First-principles data

| Compound | System | Method | Remark | Energy relative to 0.5 rock-salt MgO + 0.5 rock-salt CaO [meV per formula unit] |
|---|---|---|---|---|
| (001)-oriented rock-salt MgO/CaO superlattice | repeating sequence of 1 then 1 cation planes, unstressed cell | r²SCAN+rVV10 | not checked against measurements | 359.8 |